## CdZnSi2P4 (#82), hydrogen interstitial (H_i)
r2SCAN with HSE06 band edges results
transition level above valence band (+1/-1): 1.48 eV
transition level below conduction band (+1/-1): 0.65 eV

## AgVO3·H2O (#62), missing hydrogen atom (Va_H)
hybrid DFT (HSE06) results
remark: further charges may be stable
transition level above valence band (0/-1): 1.18 eV
transition level below conduction band (0/-1): 2.15 eV

## MgSeO4 (Pnma), S on O's site, site 4c at 0.12 0.25 0.79
r2SCAN with HSE06 band edges results
remark: further charges may be stable
transition level above valence band (+1/0): 2.05 eV
transition level below conduction band (+1/0): 3.58 eV

## NiAs-type MgTe (#194), cobalt replacing magnesium (Co_Mg)
r2SCAN+rVV10 with HSE06 band edges results
transition level above valence band (+1/0): 0.01 eV
transition level below conduction band (+1/0): 1.49 eV
transition level above valence band (0/-1): 1.08 eV
transition level below conduction band (0/-1): 0.42 eV

## Hf3O3N2 (#8), missing hafnium atom (v_Hf), 2a site at (0.72, 0, 0.87)
hybrid DFT (HSE06) results
transition level above valence band (+2/+1): 0.67 eV
transition level below conduction band (+2/+1): 3.75 eV

## Ag2Ta4O11 (silver tantalum oxide) (#167), nitrogen replacing oxygen (N_O), 36f lattice site located at 0.03, 0.28, 0.53
r2SCAN with HSE06 band edges results
transition level above valence band (+3/+2): 0.27 eV
transition level below conduction band (+3/+2): 3.86 eV
transition level above valence band (+2/+1): 0.79 eV
transition level below conduction band (+2/+1): 3.34 eV
transition level above valence band (+1/0): 1.33 eV
transition level below conduction band (+1/0): 2.80 eV

## rock-salt MgO, fluorine replacing oxygen complexed with nitrogen replacing oxygen (F_O–N_O)
PBE0 results
remark: F_O–N_O(+4) may not be converged
transition level above valence band (+4/+2): 0.46 eV

## Cs3Pr2PmS6 (cesium praseodymium promethium sulfide) (#12), manganese replacing promethium (Mn_Pm)
r2SCAN+rVV10 with HSE06 band edges results
remark: 4f levels left out
transition level above valence band (+3/+1): 0.31 eV
transition level below conduction band (+3/+1): 2.69 eV
transition level above valence band (+1/0): 1.06 eV
transition level below conduction band (+1/0): 1.95 eV
transition level above valence band (0/-1): 1.36 eV
transition level below conduction band (0/-1): 1.64 eV

## BeZnSi2As4 (I-4), P on Si's site, site 2d at 0 0.5 0.75
hybrid DFT (HSE06) results
transition level above valence band (+1/0): 1.49 eV
transition level below conduction band (+1/0): 0.27 eV
transition level above valence band (0/-1): 1.76 eV
transition level below conduction band (0/-1): 0.00 eV

## ThNBr (#129), nitrogen on the bromine site (N_Br)
hybrid DFT (HSE06) results
remark: further charges may be stable
transition level above valence band (+1/0): 1.34 eV
transition level below conduction band (+1/0): 2.29 eV
transition level above valence band (0/-2): 2.56 eV
transition level below conduction band (0/-2): 1.06 eV

## CaF2 (Fm-3m), Y on Ca's site next to Y on Ca's site
hybrid DFT (HSE06) results
remark: the host may rearrange around Y_Ca–Y_Ca(0)
transition level above valence band (+2/0): 8.08 eV
transition level below conduction band (+2/0): 1.38 eV

## HfO2 (Pca21), interstitial Ru
hybrid DFT (HSE06) results
remark: further charges may be stable
transition level above valence band (0/-2): 4.85 eV
transition level below conduction band (0/-2): 1.23 eV

## luzonite-type InGa3N4, oxygen replacing nitrogen (O_N)
r2SCAN with HSE06 band edges results
transition level above valence band (+1/0): 2.13 eV
transition level below conduction band (+1/0): 0.02 eV

## Mg2GaPN4 (#31), missing nitrogen atom (v_N), Wyck. 4b, frac. coords. 0.22 0.81 0.09
r2SCAN with HSE06 band edges results
remark: further charges may be stable
transition level above valence band (0/-1): 2.94 eV
transition level below conduction band (0/-1): 1.11 eV

## La4Al2O9 (lanthanum aluminum oxide) (#14), lanthanum on the aluminum site (La_Al), Wyckoff position 4e at (0.15, 0.19, 0.62)
hybrid DFT (HSE06) results
transition level above valence band (-2/-3): 5.55 eV
transition level below conduction band (-2/-3): 0.16 eV

## RbPt2S3 (rubidium platinum sulfide) (#166), missing sulfur atom (v_S)
hybrid DFT (HSE06) results
transition level above valence band (-1/-2): 2.17 eV
transition level below conduction band (-1/-2): 0.00 eV